First-principles data

Mo2Te3Se in Pm, No. 6 by r²SCAN+rVV10 => modulus of rigidity 22 GPa, E 55 GPa
Mg2RhAgSb2 in P-42m, No. 111 by r²SCAN+rVV10 => net magnetization 0.00 μB/atom